Calculated properties

Formula	Case	Method	Remark	Adsorption energy of the reacted state relative to the gas-phase molecule (negative if exothermic) [eV]
NF3 adsorbate on a bare β-Si3N4(0001) slab	coverage 0.67 per nm², reacted: split into N (on N) and 3 × F (on Si), 3 F-N bonds opened	RPBE-D3//r²SCAN+rVV10	not checked against measurements; the surface is metastable, as it has a lower form; other products may be lower	-11.96